Q: What does DFT (r2SCAN) give for a (010) slab of Pb2FeBiO6 (#12) (8.5 Å thick) (remark: not the ground state)?
A: The magnetic moment is 0.4 μB/atom.

Q: What does DFT (r2SCAN) give for the (110) surface of Fr2NaFeCl6 (Fm-3m) (11.0 Å film)?
A: The magnetic moment is 0.5 μB/atom.

Task: estimate the r2SCAN+rVV10 result for BaSr2Fe3O9 (#164).
Answer: magnetic moment 0.8 μB/atom

Task: estimate the DFT (r2SCAN) result for a (010) slab of monoclinic wolframite-type cupric tungstate (#13) (5.5 Å thick) (remark: not the ground state).
Answer: magnetic moment 0.2 μB/atom